First-principles data

formula  space group  case  functional  result  experiment
Sb4Al2N3As3  P3m1  -  LAK  density of states within about 0.4 eV of the Fermi level 0.341 states/eV per atom  -
GeS  -  sheet, -1.2% biaxial strain in its plane  GLLB-SC  electron effective mass 0.39 electron masses  -
hexagonal hafnium diboride  -  at 16 GPa  DFT-PBE  lowest optical phonon at the zone centre (negative if imaginary) 473.4 cm⁻¹  -
LuAuSn  F-43m  -  DFT-PBEsol  density 11.56 g/cm³; mean distance to the nearest neighbour 2.840 Å; lattice constant a 6.558 Å; mean distance from the Lu site to its 4 nearest neighbours 2.840 Å  a = 6.563 Å (MgAgAs type, X-ray powder diffraction)